With optPBE-vdW, we obtain for a (100) slab of Mn2SrC2 (No. 139) (5.3 Å thick) a calculated band gap of 0.0 eV.

With r²SCAN, we obtain for Mg2Pb2As2O8ClF (No. 5) a mean electron mass of 1.33 electron masses.

Calculations on chlorine at the selenium position (Cl_Se) (3-fold site) in Cd2BaCs2Se4 (No. 12) (1-in-12 replacement) with GGA-PBEsol (remark: doubtful: the moment doesn't fit the electron count, so bands are partly filled on this k-mesh) yield a net spin moment of the cell of 0.889 μB and a largest spin moment on one atom of 0.136 μB.

Calculations on the (100) surface of YZnNiGe2 (I-4m2) (4.0 Å film) with BEEF-vdW yield a work function of 4.2 eV.

Calculations on phosphorus at the antimony position (P_Sb) (site 4 of 6) in Al3In5Sb8 (No. 38) (1-in-16 replacement) with r²SCAN yield a lattice constant a of 4.507 Å, a lattice constant b of 8.998 Å, a lattice constant c of 25.45 Å, a mean distance from the doped site to its 4 nearest neighbours of 2.535 Å and a change in volume per atom of -1.992 %.

Calculations on silicon at the gallium position (Si_Ga) in Ga2CuPt4La (No. 166) (1-in-8 replacement) with optB88-vdW yield a density of states within about 0.4 eV of the Fermi level of 0.384 states/eV per atom.

Calculations on silicon at the oxygen position (Si_O) (next to 1 Zr) in Ruddlesden-Popper ZrBa2O4 (1-in-20 replacement) with TM (remark: doubtful: it includes the strain energy of another functional's geometry) yield a substitution energy of 8.5 eV.

With HSE, we obtain for AgNiSc2 (No. 123) (remark: doubtful: it includes the strain energy of another functional's geometry) an energy of formation of -0.4 eV per atom.

With r²SCAN, we obtain for a (100) slab of Co8Rh (No. 139) (14.9 Å thick) a net moment of 1.8 μB per atom.

Calculations on a (11-20) slab of SnInAu2 (No. 160) (7.9 Å thick) with GGA-PBEsol yield a surface energy of 0.6 J/m².

With r²SCAN, we obtain for Sc3Zr5Si (No. 42) a density of states within about 0.4 eV of the Fermi level of 1.178 states/eV per atom and an energy of mixing from Sc8Si and Zr8Si in the I4/mmm structure of 2.825 meV/atom.

With HSE, we obtain for Ti3FeAl3Si2 (P31m) a density of states within about 0.4 eV of the Fermi level of 0.444 states/eV per atom.

Calculations on Pd10Au2SbAs (I4/mmm) with rMS-RPBEl yield a density of states within about 0.4 eV of the Fermi level of 0.549 states/eV per atom.

Calculations on SiSSe (No. 12) with DD-r2SCANH yield a calculated widest gap near the Fermi level of 3.989 eV and a calculated gap between filled and empty levels of 3.989 eV.

With HSEsol+SOC, we obtain for a thin film exposing the (11-20) face of RaO (radium oxide) (approximately 12 Å thick) an electron affinity of 0.7 eV.

Calculations on Hf5N4 (No. 87) with r2SCAN+SOC (remark: doubtful: it includes the strain energy of another functional's geometry) yield an energy of formation of -1.7 eV per atom.